Simulation summary

Calculations on rubidium silver copper bromide (RbAg2CuBr4) (Pmn2_1, no. 31) with r²SCAN+rVV10 yield an energy above hull of 61 meV/atom, a cohesive energy of 2.90 eV/atom and a density of 5.07 g/cm³.